Calculated properties

[r2SCAN+rVV10] cluster of 6 Fe atoms on pristine, unpassivated wurtzite ZnO(101̄0) (remark: this method missed its lab check; reactions weren't searched for, so a lower one may exist): energy of a form that breaks surface bonds, relative to the lowest intact form = -0.63 eV